Calculated properties

crystal & space group & functional & remark & Ti$_6$Ge$_2$Pt–Ti$_6$Sn$_2$Pt mixing energy (P$\bar{6}$2m endmembers as reference) [meV/atom] \\
\hline
Ti6SnGePt & P-6 & DFT (LDA) & doubtful: it includes the strain energy of another functional's geometry & -5.596 \\